Computed values

At the DFT (r2SCAN) level, PbSc3(BO3)4 (R32) shows a magnetization M of 0.04 μB per atom. At the DFT (r2SCAN) level, the 99Ru Mössbauer spectrum of Hf2Ru5SiB2 (P4/mbm) shows an average Mössbauer isomer shift (IS) referenced to ruthenium metal of -0.24 mm/s.